Q: What does RPBE on rescaled r2SCAN geometries give for a substrate-free layer, 0.77 nm thick, parallel to the (100) plane of Ir (iridium) (Fm-3m, #225) (slab of 4 atomic layers, ordered O adlayer (6.7 atoms/nm²) on the top surface, 300 K, transport along [011]) (remark: not checked against measurements)?
A: The ballistic conductance per width is 12.9 G₀/nm, the ballistic conductance per cross-sectional area is 1.28 ×10¹⁵ S/m², the ratio to the bulk's ballistic conductance per area is 0.643, the ratio to the bulk's conductivity (at the same constant relaxation time) is 0.381 and the ratio to the clean film's ballistic conductance (along the same crystal direction) is 0.586.